Calculated properties

ferroelectric orthorhombic hafnium(IV) oxide, defect pair of interstitial hydrogen and silicon substituting for hafnium, charge 0, spin 1/2, about C1 symmetry, nucleus: O with 1 Si at 1.66 Å and 2 Hf at 2.10 to 2.26 Å, 1.66 Å from the atom with the most spin
functional: r2SCAN on HSE06 geometries
remark: this charge is never the stable one; the electron may be partly the host's own; in a test radical the isotropic part was over 25% off the all-electron value
isotropic hyperfine interaction with the oxygen-17 nucleus: -39.4 MHz
anisotropic ¹⁷O hyperfine coupling constant b (A∥ = a + 2b): -8.86 MHz

zinc-blende ZnS in F-43m, #216, missing zinc atom, total magnetization (μB): 0 for q = 0, 1 for q = -1
functional: DD-r2SCAN
remark: one charge is never the lowest (negative U); one vibration describes it poorly; from an extrapolated curve; such values missed their lab check
Huang–Rhys factor for lattice relaxation after the charge-state change -1 → 0, evaluated in charge state 0: 29

Cd-doped wurtzite ZnO with Cd on 8.33% of cation sites, (0001) film, -2% biaxial strain, Zn44Cd4O48 SQS cell, homogeneous polarization switching via the h-BN-like structure
functional: r2SCAN+rVV10
remark: this method missed its lab check; real films switch at far lower fields
forward intrinsic coercive field (maximum-slope estimate from the switching path): 40.2 MV/cm
Ec (intrinsic, max. path slope, backward): 41.6 MV/cm

water attack on the SiN_x model cluster Si(NH2)3-NH2 in the aqueous phase with rupture of the Si–N bond, no further explicit solvent waters, etchant at 1 M, associative pathway
functional: LC-ωPBE-D3(BJ)/SMD//B3LYP-D4
remark: this method missed its lab check; the change with temperature is unreliable; ωB97M-V's Si-N barriers are far below those from measured etch rates
decadic logarithm of the Eyring–Polanyi rate per bond in s⁻¹ at 80 °C in neat water: -2.5
decadic logarithm of the Eyring–Polanyi rate per bond in s⁻¹ at 160 °C in neat water: -0.4

gas-phase oxidative addition Ru(PhEt) + HF → RuH(PhEt)F, PhEt: ethylbenzene
functional: ωB97M-V on a saddle from the learned potential OrbMol-v2
remark: not checked against measurements; DFT didn't confirm this saddle
singlet transition-state energy without ZPE relative to the free reactants: 39.6 kJ/mol

Ga-Zn-O in the amorphous phase (Ga:Zn at. ratio 2:1), Ga atom (bonded to 5 O; 3.60 Å from the defect) at an O vacancy with one H 2.0 Å away (charge -1; as H on metal; the missing O was bonded to 2 Ga and 2 Zn; the metals nearest to the vacant site are Ga at 1.5 Å, Zn at 1.6 Å, Ga at 2.0 Å, Zn at 2.7 Å and Zn at 2.8 Å)
functional: HSE06 on r2SCAN geometries
remark: such values missed their lab check; a learned potential made the glass; metals trap two of the electrons
⁷¹Ga quadrupole coupling C_Q (eQV_zz/h): -7.0 MHz

W2N (ditungsten nitride) in I41/amd, #141, freestanding [110]-oriented nanowire, 0.55 nm in diameter,, 12 atoms per unit cell, composition W8N4
functional: RPBE on rescaled r2SCAN geometries
remark: not checked against measurements; partly reconstructed from the ideal cut
energy per atom relative to the bulk crystal at 0 K: 1.264 eV per atom
energy relative to bulk, normalised to the nominal surface area (T = 0 K): 2.27 J/m2

Si nitride Si-N bond cleavage by HF2⁻ (Si(NH2)3-NH2 cluster, aqueous phase), no further explicit solvent waters, etchant at 1 M, associative pathway
functional: ωB97M-V/C-PCM//B3LYP-D4
remark: this method missed its lab check; with so few waters the barrier may be far off; ωB97M-V's Si-N barriers are far below those from measured etch rates
Gibbs free energy barrier at 25 °C (largest rise from the reactants or any preceding minimum): 72.8 kJ/mol
log10 of the per-bond transition state theory rate in s⁻¹ at 25 °C in 1 M etchant: 0.0

amorphous oxide with a metal composition of In:Ga:Zn = 3:2:1, In atom (with a share of the trapped electrons; neighbours O at 2.17, 2.18, 2.23, 2.25 and 2.27 Å; nearest metal Ga at 2.70 Å; 4.92 Å from the defect) at an O vacancy holding one H (charge -1; as H on metal; the missing O was bonded to 1 In and 2 Ga; nearest metals Ga at 1.8 Å, In at 2.4 Å, Ga at 2.8 Å, In at 3.4 Å and Ga at 3.5 Å)
functional: r2SCAN
remark: a learned potential made the glass; it may ionize in a larger cell; metals trap two of the electrons, and in HSE06 such forms are almost never as stable as charge +1
additional s electron count in the atom's sphere compared with its defect-free value: 0.09

TiSi2 (titanium disilicide) in Fddd, #70, iridium substituting for silicon, element-rich limits at μi = μi(pure element) or where a vacancy formation energy reaches zero, other compounds neglected
functional: RPBE on r2SCAN geometries
remark: not checked against measurements
Ir impurity formation energy in the Ti-rich limit, referenced to bulk Ir: 0.07 eV
Ir impurity formation energy in the Si-rich limit, referenced to bulk Ir: 0.84 eV

Ge(111) with a monolayer of H (one on each outermost Ge atom), etch step (*Ge)3GeH + Br2(g) → (*Ge)3GeBr + HBr(g) (Br2 replacing H), 1.25 nm² surface cell
functional: r2SCAN+rVV10
ΔZPE of reaction (isolated reactants to isolated products): -0.03 eV

reduced-density amorphous InGaZnO4 (ρ = 5.53 g cm⁻³), In atom (bonded to 6 O; 3.59 Å from the defect) at interstitial H (charge +1; as a hydroxyl; nearest metals Zn at 2.4 Å, Ga at 2.7 Å, Zn at 2.8 Å, Ga at 2.8 Å and Zn at 2.9 Å)
functional: r2SCAN
remark: such values missed their lab check, which had only other elements; a learned potential made the glass
quadrupole coupling constant C_Q of ¹¹⁵In: 179 MHz
electric field gradient asymmetry parameter: 0.21

wurtzite aluminium nitride, defect pair of hafnium substituting for aluminum and beryllium substituting for aluminum, charge -1, spin 1/2, about C1 symmetry, nucleus: Hf with 5 N at 2.00 to 2.74 Å, part of the defect and with the most spin
functional: PBEsol on HSE06 geometries
remark: hardly checked against measurements for such a metal; the orbital term is left out, and may be large; the isotropic part lacks core polarization
isotropic component of the ¹⁷⁷Hf hyperfine tensor: 96.0 MHz
¹⁷⁷Hf anisotropic hyperfine parameter b (A∥ = a + 2b): 15.9 MHz

WH3Br2 + BH3 → WH4Br + BH2Br (gas-phase ligand exchange)
functional: ωB97X-D3(BJ)
ΔS of reaction at 1 bar and 298 K: 19.5 J/(mol K)
ΔZPVE from reactants to products: -0.4 kJ/mol

gaseous SiMe2(nBu), name: butyldimethylsilicon
functional: G0W0@ωB97X-D3(BJ)//ωB97X-D3(BJ)
remark: not checked against measurements
binding energy of occupied level 7, counted from the highest, with levels of like energy grouped: 13.0 eV
binding energy of occupied level 8, counted from the highest, with levels of like energy grouped: 13.7 eV
binding energy of occupied level 9, counted from the highest, with levels of like energy grouped: 14.0 eV
binding energy of occupied level 10, counted from the highest, with levels of like energy grouped: 14.3 eV
binding energy of occupied level 11, counted from the highest, with levels of like energy grouped: 14.8 eV
binding energy of occupied level 12, counted from the highest, with levels of like energy grouped: 15.0 eV

GaN (space group P63mc) doped with 2.7×10²¹ cm⁻³ Hf (6.25% of the Ga sublattice), periodically repeated neutral dopants, lattice constants fixed at the undoped r2SCAN values, no SOC
functional: HSE06 on r2SCAN geometries
remark: this method missed its lab check; the Fermi level is uncertain
εF − εv: 4.934 eV
blue shift of the absorption edge: 2.074 eV